Computed values

formula & space group & system & functional & remark & result \\
\hline
In2SbI & - & Se incorporated on the I sublattice in a sheet, 25% Se doping & DFT (PBEsol) & doubtful: the moment doesn't fit the electron count, so bands are partly filled on this k-mesh & calculated HOMO-LUMO energy gap ΔEHL 0.000 eV \\
Al2Ga2GeO8 & C2/m & Cd incorporated on the Ga sublattice, 1 of 4 replaced & DFT (PBEsol) & - & calculated HOMO-LUMO energy gap ΔEHL 0.000 eV \\
Sb4Se3Te3 & P-1 & neutral Te vacancy (6-fold site), 30-atom cell & r²SCAN+D3(BJ) & - & calculated HOMO-LUMO energy gap ΔEHL 0.000 eV \\
In4Sb3As & P-43m & neutral missing As atom, periodic cell with 32 atoms & DFT (PBEsol) & - & calculated HOMO-LUMO energy gap ΔEHL 0.000 eV \\
Sn4S3Se5 & Cm & Bi incorporated on the Sn sublattice (site 3 of 4), 25% Bi doping & DFT-LDA & - & calculated HOMO-LUMO energy gap ΔEHL 0.000 eV \\
LiSbS2 & C2/c & subjected to +0.5% equibiaxial strain parallel to (100), a {112} plane of the underlying tetragonal lattice & DFT (PBEsol) & - & calculated HOMO-LUMO energy gap ΔEHL 0.000 eV \\
Zn5HgS5Te & P3m1 & - & r2SCAN meta-GGA & - & calculated HOMO-LUMO energy gap ΔEHL 0.000 eV \\
thortveitite-type Cd2As2O7 & C2/m & N substituting for O (site 2 of 3), 1 in 21 & HSE06@PBE & - & calculated HOMO-LUMO energy gap ΔEHL 2.079 eV; total spin magnetic moment of the cell 1 Bohr magnetons; highest spin magnetic moment among all atomic sites 0.261 Bohr magnetons \\
YSc2N3 & P-3m1 & C substituting for N (site 3 of 3), 5.56% C & DFT (PBE) & - & calculated HOMO-LUMO energy gap ΔEHL 0.000 eV \\
Zn5CdO6 & P3m1 & S incorporated on the O sublattice (site 4 of 6), 1 of 24 replaced & DFT-LDA & - & calculated HOMO-LUMO energy gap ΔEHL 0.019 eV \\
Sr2SbF & P4/mmm & - & DFT (PBEsol) & - & calculated HOMO-LUMO energy gap ΔEHL 0.000 eV \\
KHgSb & P63/mmc & Se substituting for Sb, 12.5% Se & DFT (PBEsol) & doubtful: the moment doesn't fit the electron count, so bands are partly filled on this k-mesh & calculated HOMO-LUMO energy gap ΔEHL 0.000 eV \\